Simulation summary

[rVV10] C18H18Cl2N2O2 (space group P-1), -1% biaxial strain in the (010) plane: E_strained − E_unstrained = 0.122 meV atom⁻¹, average of the two in-plane principal stresses (tension taken as positive) = -0.201 GPa
[PBEsol+SOC] Cu3V (space group P6_3/mmc, #194): magnetic moment per atom = 0.00 μB per atom
[r2SCAN meta-GGA] Ta2CoIrSi2 (space group P-4m2): E_form = -0.70 eV atom⁻¹
[rVV10] C5H9NO3S (space group P1): hole effective mass mh* harmonically averaged over directions = 3.050 mₑ
[vdW-DF] AgAu3 (space group I4/mmm, #139): electronic density of states near the Fermi level (within about 0.2 eV) = 0.284 states/eV per atom, mean Fermi speed = 12.43 10⁵ m/s, GH = 22.78 GPa, E_VRH = 63.66 GPa, elastic stiffness constant C11 = 119.6 GPa, elastic stiffness constant C12 = 94.52 GPa
[HSE06+D3] Al2Mg2Se5 (space group P-3m1, #164), pressurized to 2 GPa: calculated direct gap Eg,dir = 2.361 eV, hole effective mass mh* harmonically averaged over directions = 0.641 mₑ
[DFT (PBEsol)] Sr2Fe3O5 (space group Immm): electronic density of states near the Fermi level (within about 0.2 eV) = 0.404 states/eV per atom, degree of spin polarisation around EF = -70.00 %, largest local magnetic moment (spin contribution) = 3.404 μB
[SevenNet-l3i5 (machine-learned potential)] CdSnZn2Te4 (space group Aem2): GH = 5.82 GPa, E_VRH = 16.34 GPa, maximum phonon frequency at Γ (simulation cell) = 178.1 1/cm, energy difference ΔE with respect to the I-4 ordered configuration = 1.852 meV atom⁻¹, Voigt-Reuss-Hill Poisson ratio ν_VRH = 0.404, polycrystalline P-wave velocity = 2.634 km/s
[DFT-LDA] AlGaCo2Mn2Ti2 (space group P-4m2, #115): lowest q = 0 optical phonon frequency ν_opt (minus sign if imaginary) = 160.7 1/cm
[evGW0@r2SCAN] MgCd6ZnS8 (space group P-42m), at 4 GPa: calculated direct gap Eg,dir = 2.837 eV
[HSE06 hybrid DFT] Ga8P3Sb5 (space group P3m1, #156): calculated band gap = 0.00 eV
[HLE16] Al2Mg3SiO8 (space group Cm, #8), biaxially strained by +0.5% in the (010) plane: electron effective mass = 0.45 mₑ
[HSE06 hybrid DFT] Pd2SrSi2 (space group P4/nmm, #129), applied [001]–[110] shear of +2.25%: calculated band gap = 0.00 eV
[HSE06 hybrid DFT] Cd2Mg3S3Se2 (space group Imm2), +1.6% biaxial strain in the (010) plane: calculated band gap = 2.85 eV
[DFT-LDA] C6H6N4O2 (space group P-1, #2), pressurized to 4 GPa: calculated direct gap Eg,dir = 2.138 eV
[DFT (PBEsol)] B2 GaRu (space group Pm-3m, #221), biaxially strained by -0.75% in the (001) plane (remark: without LO-TO splitting): ω_max(Γ) = 229 1/cm
[revTPSS] ilmenite-type zinc metatitanate, uniaxial strain ε = +1% along [0001]: calculated direct gap Eg,dir = 3.287 eV; vs expt.: unstrained ZnTiO3 (R-3): band gap = 3.1 eV
[DFT-LDA] theta-TaN (space group P-6m2): electronic density of states near the Fermi level (within about 0.2 eV) = 0.040 states/eV per atom
[EAM (force field)] Ag4Ni3Mo (space group R3m, #160) (remark: without LO-TO splitting): ω_max(Γ) = 258 1/cm
[TASK] magnesium silicon nitride (space group Cm, #8), with the lattice vectors of MgGeN2 (remark: doubtful): hole effective mass mh* harmonically averaged over directions = 1.519 mₑ
[r2SCAN meta-GGA] NbMoW5 (space group Cm), -3% biaxial strain in the (001) plane: unit-cell parameter a = 7.574 Å, length of lattice vector b = 4.371 Å, cell length c = 7.105 Å, D_calc = 16.74 g cm⁻³, nearest-neighbor distance averaged over all atoms = 2.690 Å, minimum first-shell coordination distance d_min of Nb = 2.701 Å
[DFT-LDA] AlCu4Rh2 (space group C2/m, #12) (remark: doubtful: it includes the strain energy of another functional's geometry): E_form = -0.20 eV atom⁻¹
[HSE06 hybrid DFT] AlCu2Ti (space group Fm-3m, #225), biaxially strained by -1.2% in the (111) plane: calculated band gap = 0.00 eV
[PET-OMat-S (machine-learned potential)] RbCoO2 (space group P63/mmc): volume per atom = 12.4 Å3/atom